Calculated properties

When a vacuum-separated HfO2 (111) slab containing 5 cation planes and constructed from the non-centrosymmetric orthorhombic structure (space group Pca2_1) (c as the polar axis, 2 surface oxygen exchanged one-for-one for NH on each side per 45 Å² cell) is calculated with r2SCAN+rVV10 (remark: not checked against measurements; sensitive to the arrangement of H; the k-mesh can miss a band edge), the electron affinity (from the bulk band edge, polarization's positive face) is 0.34 eV and the electron affinity (from the bulk band edge, polarization's negative face) is 1.83 eV.

When a vacuum-separated ZrO2 (010) slab containing 6 cation planes and constructed from the non-centrosymmetric orthorhombic structure (space group Pca2_1) (polar axis along c, 2 HF adsorbed on each surface per 27 Å² cell) is calculated with r2SCAN+rVV10 (remark: not checked against measurements; sensitive to the arrangement of H; the k-mesh can miss a band edge), the electron affinity (from the bulk band edge, face with the higher vacuum level) is 2.90 eV and the electron affinity (from the bulk band edge, face with the lower vacuum level) is 2.75 eV.

When a free-standing (110) film of 8 cation layers cut from monoclinic (P21/c) Hf0.5Zr0.5O2 (Hf and Zr in alternate planes, in-plane lattice relaxed, with areas as cut, bare) is calculated with r2SCAN+rVV10 (remark: not checked against measurements; the k-mesh can miss a band edge), the electron affinity (from the bulk band edge, mean of both faces) is 1.88 eV.